Mn at an interstitial site in α-Ga2O3 was studied in DD-RSH-CAM, where its nearest-neighbour distance dNN of Mn (neighbour: O), charge +7 equals 1.87 Å, its nearest-neighbour distance dNN of Mn (neighbour: O), charge +4 equals 1.86 Å, its nearest-neighbour distance dNN of Mn (neighbour: O), charge +3 equals 1.87 Å, its nearest-neighbour distance dNN of Mn (neighbour: O), charge +2 equals 2.07 Å and its nearest-neighbour distance dNN of Mn (neighbour: O), charge +1 equals 2.06 Å.